[RPBE//r²SCAN+rVV10] initially bare Pt(111), after adsorbing 11.2 O per nm², reaction H2O(g) → O(surface) + H2(g), 0.80 nm² cell (remark: r2SCAN+rVV10 missed its lab check; a rebuilt layer, which a real surface needn't reach; r2SCAN+rVV10's magnetism here may be an artefact): ΔE_r averaged over coverage from 0 to this value = 1.88 eV
[LDA + Kubo-Greenwood on PBEsol geometries] ZrN (Fm-3m), random distribution of H on the N sublattice, 2.9 per 100 lattice sites, or 6% of the N sites, atoms at rest, averaged over directions (remark: not checked against measurements): residual electrical resistivity = 31.6 uOhm cm, residual resistivity per unit defect concentration = 11 μΩ cm per % of sites
[HSE] Hf0.5Zr0.5O2, tetragonal, S.G. P42/nmc, cation sites 9.38% Ga and 9.38% V, stress-free, one quasi-random Hf13Zr13Ga3V3O64 cell (remark: not checked against measurements; the tetragonal cell is distorted, and is tetragonal only on average): mean electronic dielectric constant = 4.59
[HSE06 ΔSCF on r²SCAN+rVV10 geometries] amorphous HfO2 surface at a coverage of 6.7 F atoms per nm², C atom (bonded to 3 H and N; one of 2 alike) of intact adsorbed SiMe3(NMe2), coverage 0.84 per nm² (remark: not checked against measurements; one small patch, and a learned potential made the glass; the surface is metastable, as it has a lower form): C 1s core-level shift relative to C bonded to 3 H and one N in gas-phase SiMe3(NMe2) = 0.27 eV
[transition-state theory with Eckart tunneling on ωB97M-V//ωB97X-D3(BJ)] the gas-phase protolysis AlH(CH3)2 + N2H4 → Al(NH2NH)(CH3)2 + H2 (remark: this method missed its lab check on rates): log10 P_rxn (per collision, T = 100 °C, high-pressure limit) = -5.6, log10 P_rxn (per collision, T = 200 °C, high-pressure limit) = -5.5, log10 P_rxn (per collision, T = 300 °C, high-pressure limit) = -5.3, log10 P_rxn (per collision, T = 400 °C, high-pressure limit) = -5.2
[ωB97M-V//PBE0-D3(BJ)] gas-phase reaction BF2(OH) → BF(OH) + F (remark: not checked against measurements): BDE at 298 K = 707.7 kJ/mol, free energy change ΔG for the reaction at 298 K, 1 bar = 666 kJ/mol, free energy change ΔG for the reaction at 500 K, 1 bar = 636 kJ/mol, free energy change ΔG for the reaction at 700 K, 1 bar = 607 kJ/mol
[optB88-vdW//r²SCAN+rVV10] bare Cu(111), tricarbonyl(trimethylenemethane)ruthenium adsorbed on a full inhibitor layer of butylamine (bound by BuNH2 → C4H10N* + ½ H2; 6.1 per nm²), less one molecule per cell,, 1.48 nm² cell (remark: not checked against measurements): molecular adsorption energy, E(surface + molecule) − E(surface) − E(molecule) = -0.70 eV
[r²SCAN] a-InGaZnO (In:Ga:Zn = 5:1:6), O atom (bonded to 1 In and 3 Zn; 3.95 Å from the defect) at interstitial H (charge +1; as a hydroxyl; nearest metals Zn at 2.2 Å, Zn at 2.5 Å, In at 2.6 Å, In at 2.7 Å and Ga at 2.9 Å) (remark: such values missed their lab check; a learned potential made the glass): ¹⁷O quadrupolar coupling constant C_Q = -2.48 MHz, EFG asymmetry parameter η = 0.59
[PBEsol + Landauer transport] Zn at the Σ3 symmetric tilt GB (coherent twin, plane (112), axis [1-10]) in bcc Mo, substituting for Mo, 2.74 solute atoms per nm² (remark: the same calculation in r2SCAN missed its lab check on pure metals' clean boundaries; may not be converged): Δγ_GB (specific resistance change from the clean GB) = 0.154 fΩ m², areal resistance = 0.802 fΩ m², mean electron reflectivity = 49.8 %, areal Landauer conductance = 0.6212 ×10¹⁵ S/m²
[r²SCAN-D4//ωB97X-D3(BJ)] the gas-phase dissociative ionization e⁻ + MoOCl(OEt) → MoCl(OEt)⁺ + O + 2 e⁻ (remark: not checked against measurements): minimum energy thermochemically required for the reaction at 0 K = 14.03 eV
[r²SCAN-D4//ωB97X-D3(BJ)] gas-phase BHI fragmenting into BI and atomic hydrogen (remark: not checked against measurements): bond cleavage energy at 0 K = 3.18 eV
[rev-vdW-DF2//r²SCAN+rVV10] PH3 on fluorinated cubic bixbyite Y2O3(111) with F_br at 3.1 nm⁻², coverage 0.52 per nm², intact (remark: not checked against measurements): adsorption energy E_ads (negative = exothermic) = -0.53 eV
[rev-vdW-DF2] CH3N(C)CH2/CoAl(110) with mixed Al/Co termination: minimum adsorbate–surface C–Co distance = 1.77 Å, minimum adsorbate–surface C–Al distance = 2.45 Å, r_max(C–N), adsorbate-internal bonds = 1.46 Å, internal C-H bond length of the adsorbate = 1.10 Å
[ωB97X-D3(BJ)] gaseous Mn(OAc), name: (acetato)manganese: central atom–ligand distance d(Mn–O) = 2.132 Å, angle O-Mn-O = 62 degrees
[LAK on r²SCAN geometries] a-InGaZnO (In:Ga:Zn = 2:1:3), O atom (bonded to 2 In, 1 Ga and 1 Zn; 3.18 Å from the defect) at interstitial H (charge -1; as H on metal; nearest metals In at 1.7 Å, Ga at 2.6 Å, Zn at 2.7 Å, Ga at 2.8 Å and Zn at 3.1 Å) (remark: such values missed their lab check; a learned potential made the glass; usually not the lowest form at this charge; includes a lasting rearrangement of the glass): ¹⁷O quadrupolar coupling constant C_Q = -2.29 MHz
[PBEsol ΔSCF on r²SCAN geometries] monoclinic ZrO2 (P2_1/c), Ge_Zr-V_O pair, charge +2, on the O site with 3 Zr at 2.05 to 2.16 Å, atom: Ge with 5 O at 1.81 to 2.23 Å, part of the defect (remark: such values missed their lab check): Ge 2p core-level binding energy shift relative to substitutional Ge on the Zr site in charge state 0 = 0.59 eV